Simulation summary

orthorhombic Ac2OsN3(101) surface (space group Immm); r2SCAN+rVV10; surface formation energy 1.49 J/m^2
InGa3(BO3)4 (space group R-3); r2SCAN+rVV10, averaged at 300 K; mean hole effective mass m_h* 3.85 m₀
rhombohedral NaZr6C2 (space group R-3m), He_i defect; r²SCAN; E_bind (single He interstitial) -0.88 eV; excess volume of the cell with one added He atom over the pristine cell 9.8 Å^3; change in total magnetization of the cell upon insertion of one He atom -0.48 μ_B
hexagonal Mg2Cu3Be (space group P63/mmc); GGA-PBEsol; enthalpy of formation -0.12 eV/atom
triclinic LaBi11W4Te4O42 (space group P1); r2SCAN+U; net magnetic moment μ 0.00 μB/atom
orthorhombic SiP; r2SCAN+rVV10; density 2.37 g/cc; formation energy with respect to competing phases -42 meV per atom; cohesive energy of the solid 4.36 eV/atom; vs experiment: density 2.4 g/cm³ (powder)
rhombohedral AgSiBO4 (space group R3c); HSE06; theoretical electronic band gap 2.66 eV
monoclinic InHf29N40 (space group C2/m); r²SCAN; shear elastic modulus 122 GPa; Young's modulus E 305 GPa
cubic Ce2Y2O7 (space group Fd-3m); r2SCAN+rVV10; density 6.13 g/cc; formation energy with respect to competing phases 146 meV per atom; cohesive energy of the solid 7.09 eV/atom
Mg6Cr5VO24 (space group P21/m); r2SCAN+U; density 3.18 g/cc; formation energy with respect to competing phases 43 meV per atom
monoclinic Cu2CdGe3S8(11-1) surface (space group P2); r²SCAN (remark: may be polar); surface formation energy 0.52 J/m^2
Mn11Ta4O21 (space group P-3c1); r2SCAN+U; cell volume per atom 11.8 Å³/atom